Formula	Space group	Theory	Remark	Result
Tl<sub>2</sub>HSBr	#11	r²SCAN	-	avg. NN distance (S) 1.348 angstrom
Ba<sub>3</sub>SiSe<sub>2</sub>S<sub>2</sub>O	#8	r²SCAN	-	avg. NN distance (S) 2.123 angstrom; avg. NN distance (Se) 2.766 angstrom
Al<sub>4</sub>In<sub>2</sub>Se<sub>3</sub>S<sub>3</sub>	#8	r2SCAN+D3(BJ)	-	avg. NN distance (S) 2.316 angstrom; avg. NN distance (Se) 2.409 angstrom
Ag4C2S5O	P1	r²SCAN	-	avg. NN distance (S) 1.731 angstrom
GaAgP<sub>2</sub>S<sub>6</sub>	#5	r2SCAN+D3(BJ)	-	avg. NN distance (S) 2.032 angstrom
FeC<sub>2</sub>N<sub>2</sub>S<sub>2</sub>	#12	r2SCAN+rVV10	not the ground state	avg. NN distance (S) 1.641 angstrom
Ag<sub>4</sub>Ge<sub>2</sub>TeS<sub>5</sub>	#8	r²SCAN	-	avg. NN distance (S) 2.217 angstrom; avg. NN distance (Te) 2.607 angstrom
Pd<sub>2</sub>P<sub>4</sub>S<sub>5</sub>O<sub>7</sub>	#1	r²SCAN	-	avg. NN distance (S) 1.987 angstrom
PbSn2ZnSe2S2	Cm	r²SCAN	-	avg. NN distance (S) 2.502 angstrom; avg. NN distance (Se) 2.448 angstrom
SrGaB2S3O3	P1	r²SCAN	-	avg. NN distance (S) 1.878 angstrom
Ti<sub>2</sub>Te<sub>5</sub>S	#6	r2SCAN+D3(BJ)	-	avg. NN distance (S) 2.428 angstrom; avg. NN distance (Te) 2.716 angstrom
GaAg<sub>2</sub>BSe<sub>2</sub>S<sub>2</sub>	#5	r²SCAN	-	avg. NN distance (S) 1.922 angstrom; avg. NN distance (Se) 2.094 angstrom
VLiSeS<sub>2</sub>	#8	HSE06	-	avg. NN distance (S) 2.167 angstrom